Computed values

scalar-relativistic r2SCAN gives an isolated pair of neutral Be and O atoms (lowest electronic state found, relative to the separate atoms) (remark: not checked against measurements) a pair interaction energy at an interatomic distance of 0.6 Å of 62.23 eV, a pair interaction energy at an interatomic distance of 0.7 Å of 35.05 eV, a pair interaction energy at an interatomic distance of 0.8 Å of 17.37 eV, a pair interaction energy at an interatomic distance of 0.9 Å of 6.559 eV, a pair interaction energy at an interatomic distance of 1 Å of 0.392 eV and a pair interaction energy at an interatomic distance of 1.1 Å of -2.881 eV. scalar-relativistic r2SCAN predicts that the Si–Ga pair (neutral atoms, isolated) (lowest electronic state found, relative to the separate atoms) (remark: not checked against measurements) has a pair interaction energy at an interatomic distance of 0.2 Å of 8277.5 eV, a pair interaction energy at an interatomic distance of 0.25 Å of 5186.8 eV, a pair interaction energy at an interatomic distance of 0.3 Å of 3389.3 eV, a pair interaction energy at an interatomic distance of 0.35 Å of 2284.8 eV, a pair interaction energy at an interatomic distance of 0.4 Å of 1591.0 eV and a pair interaction energy at an interatomic distance of 0.45 Å of 1146.7 eV. scalar-relativistic CCSD(T) gives the P–S pair (neutral atoms, isolated) (lowest electronic state found, relative to the separate atoms) (remark: not checked against measurements) a pair interaction energy at an interatomic distance of 0.4 Å of 1161.7 eV, a pair interaction energy at an interatomic distance of 0.45 Å of 842.4 eV, a pair interaction energy at an interatomic distance of 0.5 Å of 621.8 eV, a pair interaction energy at an interatomic distance of 0.6 Å of 361.0 eV, a pair interaction energy at an interatomic distance of 0.7 Å of 225.9 eV and a pair interaction energy at an interatomic distance of 0.8 Å of 149.4 eV. scalar-relativistic CCSD(T) predicts that the Ge–In pair (neutral atoms, isolated) (lowest electronic state found, relative to the separate atoms) (remark: not checked against measurements) has a pair interaction energy at an interatomic distance of 1.4 Å of 28.23 eV, a pair interaction energy at an interatomic distance of 1.5 Å of 18.12 eV, a pair interaction energy at an interatomic distance of 1.6 Å of 11.44 eV, a pair interaction energy at an interatomic distance of 1.8 Å of 4.035 eV, a pair interaction energy at an interatomic distance of 2 Å of 0.715 eV and a pair interaction energy at an interatomic distance of 2.2 Å of -1.089 eV. scalar-relativistic Hartree-Fock gives the Cl–Bi pair (neutral atoms, isolated) (lowest electronic state found, relative to the separate atoms) (remark: not checked against measurements; lacks spin-orbit coupling, which matters here) a pair interaction energy at an interatomic distance of 1.6 Å of 16.18 eV, a pair interaction energy at an interatomic distance of 1.8 Å of 5.630 eV, a pair interaction energy at an interatomic distance of 2 Å of 0.885 eV and a pair interaction energy at an interatomic distance of 2.2 Å of -1.028 eV. scalar-relativistic ωB97M-V gives an isolated pair of neutral In atoms (lowest electronic state found, relative to the separate atoms) (remark: not checked against measurements) a pair interaction energy at an interatomic distance of 0.8 Å of 673.9 eV, a pair interaction energy at an interatomic distance of 0.9 Å of 425.5 eV, a pair interaction energy at an interatomic distance of 1 Å of 277.1 eV, a pair interaction energy at an interatomic distance of 1.1 Å of 182.6 eV, a pair interaction energy at an interatomic distance of 1.2 Å of 118.0 eV and a pair interaction energy at an interatomic distance of 1.3 Å of 76.08 eV. scalar-relativistic r2SCAN predicts that the Rh–Xe pair (neutral atoms, isolated) (lowest electronic state found, relative to the separate atoms) (remark: not checked against measurements) has a pair interaction energy at an interatomic distance of 0.35 Å of 9052.4 eV, a pair interaction energy at an interatomic distance of 0.4 Å of 6265.1 eV, a pair interaction energy at an interatomic distance of 0.45 Å of 4535.8 eV, a pair interaction energy at an interatomic distance of 0.5 Å of 3371.0 eV, a pair interaction energy at an interatomic distance of 0.6 Å of 1917.8 eV and a pair interaction energy at an interatomic distance of 0.7 Å of 1109.7 eV. scalar-relativistic r2SCAN predicts that the S–Co pair (neutral atoms, isolated) (lowest electronic state found, relative to the separate atoms) (remark: not checked against measurements) has a pair interaction energy at an interatomic distance of 0.2 Å of 8243.2 eV, a pair interaction energy at an interatomic distance of 0.25 Å of 5185.9 eV, a pair interaction energy at an interatomic distance of 0.3 Å of 3389.0 eV, a pair interaction energy at an interatomic distance of 0.35 Å of 2291.7 eV, a pair interaction energy at an interatomic distance of 0.4 Å of 1590.6 eV and a pair interaction energy at an interatomic distance of 0.45 Å of 1135.4 eV. scalar-relativistic PBE0 predicts that the V–Xe pair (neutral atoms, isolated) (lowest electronic state found, relative to the separate atoms) (remark: not checked against measurements) has a pair interaction energy at an interatomic distance of 1.3 Å of 55.86 eV, a pair interaction energy at an interatomic distance of 1.4 Å of 38.66 eV, a pair interaction energy at an interatomic distance of 1.5 Å of 26.85 eV, a pair interaction energy at an interatomic distance of 1.6 Å of 18.62 eV, a pair interaction energy at an interatomic distance of 1.8 Å of 8.829 eV and a pair interaction energy at an interatomic distance of 2 Å of 4.063 eV. scalar-relativistic r2SCAN gives an isolated pair of neutral Ne and La atoms (lowest electronic state found, relative to the separate atoms) (remark: not checked against measurements; r2SCAN's free La atom has a configuration that isn't the lowest in CCSD(T)) a pair interaction energy at an interatomic distance of 1.5 Å of 13.28 eV, a pair interaction energy at an interatomic distance of 1.6 Å of 9.220 eV, a pair interaction energy at an interatomic distance of 1.8 Å of 4.415 eV, a pair interaction energy at an interatomic distance of 2 Å of 2.034 eV, a pair interaction energy at an interatomic distance of 2.2 Å of 0.899 eV and a pair interaction energy at an interatomic distance of 2.4 Å of 0.408 eV. scalar-relativistic MP2 gives the Sc–Bi pair (neutral atoms, isolated) (lowest electronic state found, relative to the separate atoms) (remark: not checked against measurements; lacks spin-orbit coupling, which matters here) a pair interaction energy at an interatomic distance of 1.1 Å of 136.4 eV, a pair interaction energy at an interatomic distance of 1.2 Å of 93.30 eV, a pair interaction energy at an interatomic distance of 1.3 Å of 64.08 eV, a pair interaction energy at an interatomic distance of 1.4 Å of 43.53 eV, a pair interaction energy at an interatomic distance of 1.5 Å of 29.06 eV and a pair interaction energy at an interatomic distance of 1.6 Å of 20.24 eV. scalar-relativistic CCSD(T) gives an isolated pair of neutral Be and Mo atoms (lowest electronic state found, relative to the separate atoms) (remark: not checked against measurements) a pair interaction energy at an interatomic distance of 0.35 Å of 1021.0 eV, a pair interaction energy at an interatomic distance of 0.4 Å of 720.9 eV, a pair interaction energy at an interatomic distance of 0.45 Å of 520.6 eV, a pair interaction energy at an interatomic distance of 0.5 Å of 384.7 eV, a pair interaction energy at an interatomic distance of 0.6 Å of 223.2 eV and a pair interaction energy at an interatomic distance of 0.7 Å of 136.2 eV. scalar-relativistic LDA gives the N–Ca pair (neutral atoms, isolated) (lowest electronic state found, relative to the separate atoms) (remark: not checked against measurements) a pair interaction energy at an interatomic distance of 1.5 Å of -1.109 eV, a pair interaction energy at an interatomic distance of 1.6 Å of -2.023 eV and a pair interaction energy at an interatomic distance of 1.8 Å of -2.670 eV. scalar-relativistic r2SCAN predicts that a single gas-phase pair of neutral Hf atoms (lowest electronic state found, relative to the separate atoms) (remark: not checked against measurements) has a pair interaction energy at an interatomic distance of 0.4 Å of 9854.5 eV, a pair interaction energy at an interatomic distance of 0.45 Å of 6841.4 eV, a pair interaction energy at an interatomic distance of 0.5 Å of 4834.2 eV, a pair interaction energy at an interatomic distance of 0.6 Å of 2474.1 eV, a pair interaction energy at an interatomic distance of 0.7 Å of 1319.4 eV and a pair interaction energy at an interatomic distance of 0.8 Å of 742.8 eV. scalar-relativistic r2SCAN gives the Cd–Hg pair (neutral atoms, isolated) (lowest electronic state found, relative to the separate atoms) (remark: not checked against measurements) a pair interaction energy at an interatomic distance of 1.5 Å of 40.90 eV, a pair interaction energy at an interatomic distance of 1.6 Å of 27.04 eV, a pair interaction energy at an interatomic distance of 1.8 Å of 11.73 eV, a pair interaction energy at an interatomic distance of 2 Å of 5.045 eV, a pair interaction energy at an interatomic distance of 2.2 Å of 2.116 eV and a pair interaction energy at an interatomic distance of 2.4 Å of 0.832 eV. scalar-relativistic r2SCAN gives the As–Pb pair (neutral atoms, isolated) (lowest electronic state found, relative to the separate atoms) (remark: not checked against measurements; lacks spin-orbit coupling, which matters here) a pair interaction energy at an interatomic distance of 1.8 Å of 4.315 eV, a pair interaction energy at an interatomic distance of 2 Å of -0.134 eV and a pair interaction energy at an interatomic distance of 2.2 Å of -1.805 eV. scalar-relativistic r2SCAN gives the Ir–Hg pair (neutral atoms, isolated) (lowest electronic state found, relative to the separate atoms) (remark: not checked against measurements; lacks spin-orbit coupling, which matters here) a pair interaction energy at an interatomic distance of 2 Å of 3.386 eV, a pair interaction energy at an interatomic distance of 2.2 Å of 0.566 eV, a pair interaction energy at an interatomic distance of 2.4 Å of -0.540 eV and a pair interaction energy at an interatomic distance of 2.6 Å of -0.805 eV. scalar-relativistic Hartree-Fock predicts that the Se–Hf pair (neutral atoms, isolated) (lowest electronic state found, relative to the separate atoms) (remark: not checked against measurements; lacks spin-orbit coupling, which matters here) has a pair interaction energy at an interatomic distance of 1.6 Å of 14.15 eV, a pair interaction energy at an interatomic distance of 1.8 Å of 3.533 eV, a pair interaction energy at an interatomic distance of 2 Å of -1.138 eV and a pair interaction energy at an interatomic distance of 2.2 Å of -2.764 eV. scalar-relativistic Hartree-Fock gives the Be–In pair (neutral atoms, isolated) (lowest electronic state found, relative to the separate atoms) (remark: not checked against measurements) a pair interaction energy at an interatomic distance of 0.125 Å of 8976.1 eV, a pair interaction energy at an interatomic distance of 0.15 Å of 6534.1 eV, a pair interaction energy at an interatomic distance of 0.2 Å of 3884.7 eV, a pair interaction energy at an interatomic distance of 0.25 Å of 2480.5 eV, a pair interaction energy at an interatomic distance of 0.3 Å of 1638.5 eV and a pair interaction energy at an interatomic distance of 0.35 Å of 1121.3 eV. scalar-relativistic Hartree-Fock gives the Ca–Br pair (neutral atoms, isolated) (lowest electronic state found, relative to the separate atoms) (remark: not checked against measurements) a pair interaction energy at an interatomic distance of 0.6 Å of 725.8 eV, a pair interaction energy at an interatomic distance of 0.7 Å of 452.5 eV, a pair interaction energy at an interatomic distance of 0.8 Å of 298.0 eV, a pair interaction energy at an interatomic distance of 0.9 Å of 199.6 eV, a pair interaction energy at an interatomic distance of 1 Å of 133.5 eV and a pair interaction energy at an interatomic distance of 1.1 Å of 90.59 eV. scalar-relativistic PBE0 gives the Sn–W pair (neutral atoms, isolated) (lowest electronic state found, relative to the separate atoms) (remark: not checked against measurements) a pair interaction energy at an interatomic distance of 0.4 Å of 8152.3 eV, a pair interaction energy at an interatomic distance of 0.45 Å of 5624.3 eV, a pair interaction energy at an interatomic distance of 0.5 Å of 3999.7 eV, a pair interaction energy at an interatomic distance of 0.6 Å of 2177.5 eV, a pair interaction energy at an interatomic distance of 0.7 Å of 1246.3 eV and a pair interaction energy at an interatomic distance of 0.8 Å of 732.0 eV. scalar-relativistic LDA predicts that the Cd–Lu pair (neutral atoms, isolated) (lowest electronic state found, relative to the separate atoms) (remark: not checked against measurements) has a pair interaction energy at an interatomic distance of 0.4 Å of 7641.9 eV, a pair interaction energy at an interatomic distance of 0.45 Å of 5279.9 eV, a pair interaction energy at an interatomic distance of 0.5 Å of 3711.5 eV, a pair interaction energy at an interatomic distance of 0.6 Å of 1984.3 eV, a pair interaction energy at an interatomic distance of 0.7 Å of 1129.9 eV and a pair interaction energy at an interatomic distance of 0.8 Å of 658.5 eV. scalar-relativistic r2SCAN gives an isolated pair of neutral Ti and Ba atoms (lowest electronic state found, relative to the separate atoms) (remark: not checked against measurements; r2SCAN's free Ti atom has a configuration that isn't the lowest in CCSD(T)) a pair interaction energy at an interatomic distance of 1 Å of 174.3 eV, a pair interaction energy at an interatomic distance of 1.1 Å of 114.3 eV, a pair interaction energy at an interatomic distance of 1.2 Å of 76.60 eV, a pair interaction energy at an interatomic distance of 1.3 Å of 51.60 eV, a pair interaction energy at an interatomic distance of 1.4 Å of 34.46 eV and a pair interaction energy at an interatomic distance of 1.5 Å of 22.94 eV. scalar-relativistic r2SCAN predicts that the Mg–I pair (neutral atoms, isolated) (lowest electronic state found, relative to the separate atoms) (remark: not checked against measurements) has a pair interaction energy at an interatomic distance of 0.2 Å of 11143.3 eV, a pair interaction energy at an interatomic distance of 0.25 Å of 6876.7 eV, a pair interaction energy at an interatomic distance of 0.3 Å of 4581.3 eV, a pair interaction energy at an interatomic distance of 0.35 Å of 3192.4 eV, a pair interaction energy at an interatomic distance of 0.4 Å of 2260.8 eV and a pair interaction energy at an interatomic distance of 0.45 Å of 1635.7 eV. scalar-relativistic r2SCAN gives the P–Nb pair (neutral atoms, isolated) (lowest electronic state found, relative to the separate atoms) (remark: not checked against measurements) a pair interaction energy at an interatomic distance of 0.2 Å of 11193.1 eV, a pair interaction energy at an interatomic distance of 0.25 Å of 6853.8 eV, a pair interaction energy at an interatomic distance of 0.3 Å of 4478.6 eV, a pair interaction energy at an interatomic distance of 0.35 Å of 3101.2 eV, a pair interaction energy at an interatomic distance of 0.4 Å of 2237.0 eV and a pair interaction energy at an interatomic distance of 0.45 Å of 1613.7 eV. scalar-relativistic Hartree-Fock predicts that the Se–Tl pair (neutral atoms, isolated) (lowest electronic state found, relative to the separate atoms) (remark: not checked against measurements; lacks spin-orbit coupling, which matters here) has a pair interaction energy at an interatomic distance of 1.1 Å of 149.5 eV, a pair interaction energy at an interatomic distance of 1.2 Å of 95.96 eV, a pair interaction energy at an interatomic distance of 1.3 Å of 62.35 eV, a pair interaction energy at an interatomic distance of 1.4 Å of 40.69 eV, a pair interaction energy at an interatomic distance of 1.5 Å of 26.43 eV and a pair interaction energy at an interatomic distance of 1.6 Å of 16.90 eV. scalar-relativistic ωB97M-V gives the Na–Cs pair (neutral atoms, isolated) (lowest electronic state found, relative to the separate atoms) (remark: not checked against measurements) a pair interaction energy at an interatomic distance of 0.6 Å of 684.2 eV, a pair interaction energy at an interatomic distance of 0.7 Å of 424.3 eV, a pair interaction energy at an interatomic distance of 0.8 Å of 263.4 eV, a pair interaction energy at an interatomic distance of 0.9 Å of 166.7 eV, a pair interaction energy at an interatomic distance of 1 Å of 109.4 eV and a pair interaction energy at an interatomic distance of 1.1 Å of 74.81 eV. scalar-relativistic PBE0 predicts that the Ni–Sn pair (neutral atoms, isolated) (lowest electronic state found, relative to the separate atoms) (remark: not checked against measurements) has a pair interaction energy at an interatomic distance of 0.3 Å of 8724.9 eV, a pair interaction energy at an interatomic distance of 0.35 Å of 5870.2 eV, a pair interaction energy at an interatomic distance of 0.4 Å of 4092.5 eV, a pair interaction energy at an interatomic distance of 0.45 Å of 2951.4 eV, a pair interaction energy at an interatomic distance of 0.5 Å of 2114.4 eV and a pair interaction energy at an interatomic distance of 0.6 Å of 1119.2 eV. scalar-relativistic LDA predicts that the F–Xe pair (neutral atoms, isolated) (lowest electronic state found, relative to the separate atoms) (remark: not checked against measurements) has a pair interaction energy at an interatomic distance of 1.8 Å of -0.141 eV, a pair interaction energy at an interatomic distance of 2 Å of -1.142 eV and a pair interaction energy at an interatomic distance of 2.2 Å of -1.380 eV. scalar-relativistic Hartree-Fock predicts that the Ni–Br pair (neutral atoms, isolated) (lowest electronic state found, relative to the separate atoms) (remark: not checked against measurements) has a pair interaction energy at an interatomic distance of 0.6 Å of 871.7 eV, a pair interaction energy at an interatomic distance of 0.7 Å of 508.4 eV, a pair interaction energy at an interatomic distance of 0.8 Å of 295.7 eV, a pair interaction energy at an interatomic distance of 0.9 Å of 172.0 eV, a pair interaction energy at an interatomic distance of 1 Å of 103.9 eV and a pair interaction energy at an interatomic distance of 1.1 Å of 65.44 eV. scalar-relativistic LDA gives the He–Sb pair (neutral atoms, isolated) (lowest electronic state found, relative to the separate atoms) (remark: not checked against measurements) a pair interaction energy at an interatomic distance of 1.4 Å of 4.277 eV, a pair interaction energy at an interatomic distance of 1.5 Å of 3.052 eV, a pair interaction energy at an interatomic distance of 1.6 Å of 2.291 eV, a pair interaction energy at an interatomic distance of 1.8 Å of 1.536 eV, a pair interaction energy at an interatomic distance of 2 Å of 1.132 eV and a pair interaction energy at an interatomic distance of 2.2 Å of 0.603 eV. scalar-relativistic PBE0 gives an isolated pair of neutral Na and Fe atoms (lowest electronic state found, relative to the separate atoms) (remark: not checked against measurements) a pair interaction energy at an interatomic distance of 0.45 Å of 785.5 eV, a pair interaction energy at an interatomic distance of 0.5 Å of 569.2 eV, a pair interaction energy at an interatomic distance of 0.6 Å of 322.8 eV, a pair interaction energy at an interatomic distance of 0.7 Å of 198.8 eV, a pair interaction energy at an interatomic distance of 0.8 Å of 127.7 eV and a pair interaction energy at an interatomic distance of 0.9 Å of 81.85 eV.